Compound	Case	Theory	Remark	Result
silylated a-SiO$_2$ (OSiMe3: 2.1 nm⁻², OH: 2.1 nm⁻²)	etch step (*O)3Si(OSi(CH3)3) + HF(g) + NH3(g) → (*O)2SiF(OSi(CH3)3) + *OH + NH3(g) (HF breaking the Si-O back bond, with NH3 as the proton's relay), reaction site: Si, initial bonds to O: 1.59, 1.61, 1.65 and 1.65 Å, bond broken: 1.61 Å, cell area: 1.45 nm²	r2SCAN+rVV10	one patch of a glass that a learned potential made; one site of one small amorphous model	ZPE(TS) − ZPE(adsorbed reactant) 0.00 eV; zero-point energy correction to the TS energy with respect to the isolated reactants 0.16 eV; ZPE correction to the coadsorption energy of both molecules before reaction 0.15 eV; ZPVE term in ΔE$_r$ (sep. reactants → sep. products) 0.09 eV
monoclinic HfO$_2$	$\mathrm{Sc_{Hf}}$–$\mathrm{Ta_{Hf}}$, charge -1, spin 1/2, about C1 symmetry, nucleus: Sc with 7 O at 2.06 to 2.34 Å, part of the defect, 3.25 Å from the atom with the most spin	PBEsol on HSE06 geometries	transition-metal guests' couplings missed their lab check	isotropic ⁴⁵Sc hyperfine coupling constant A$_{iso}$ 2.34 MHz; ⁴⁵Sc dipolar hyperfine coupling constant T (A$_∥$ = a$_{iso}$ + 2T) 0.38 MHz